First-principles data

With N12, we obtain for a 2D sheet of monoclinic Bi2Sb4Se4Te5 (Cm) (1 layer) (remark: doubtful) an ionization energy of 4.78 eV.

Calculations on rhombohedral Ag6AsPS6 (R3) with HSE06 (remark: doubtful: it includes the strain energy of another functional's geometry) yield an energy relative to the composition-weighted average of Ag3AsS3 and Ag3PS3 in their R3c forms of 0.607 meV atom⁻¹.